SiC, As migration by the interstitial mechanism, 3C, charge +1, unpaired electrons: 2 | RPA+ on r²SCAN's orbitals (remark: If the spin changes on the way, to 0 unpaired electrons, the barrier in r2SCAN could be as low as 3.18 eV; If the spin changes on the way, to 0 unpaired electrons, the barrier in HSE06 could be as low as 3.10 eV; The program warned of lost_moment; this method missed its lab check) | migration barrier (in all three dimensions): 3.14 eV
zinc-blende gallium(III) antimonide, migration of the S interstitial, charge state 0 | RPA+ on r²SCAN's orbitals (remark: The final single points moved r2SCAN's barrier by -0.23 eV, so it depends on the k-points, or on which electronic state a run finds) | migration barrier (in all three dimensions): 0.81 eV
diamond-cubic elemental silicon, migration of the Sn interstitial, charge state +2 | DFT (r2SCAN) | migration barrier (in all three dimensions): 1.32 eV
corundum aluminum(III) oxide, Ge–vacancy pair moving on the Al sublattice, charge state -2 | hybrid DFT (HSE06) (remark: this method missed its lab check) | migration barrier (within the (0 0 1) plane): 2.35 eV
zinc-blende boron monoarsenide (#216), migration of the Mg interstitial, charge state +2 | DFT (r2SCAN) | migration barrier (in all three dimensions): 2.10 eV
polar orthorhombic hafnium(IV) oxide, migration of the vanadium interstitial, charge state +2, unpaired electrons: 3 | RPA+ on HSE06's orbitals (remark: r2SCAN's barrier changed by +0.32 eV from the smaller supercell to the larger, so it may not be converged in the cell's size; this method missed its lab check) | migration barrier (along [0 0 1]): 3.00 eV
rhombohedral lanthanum aluminium oxide (#167), migration of the Si interstitial, charge state +4 | hybrid DFT (HSE06) (remark: r2SCAN's barrier changed by +0.31 eV from the smaller supercell to the larger, so it may not be converged in the cell's size) | migration barrier (in all three dimensions): 0.98 eV
wurtzite gallium mononitride (#186), migration of the W interstitial, charge state +3, unpaired electrons: 1 | hybrid DFT (HSE06) | migration barrier (within the (0 0 1) plane): 1.44 eV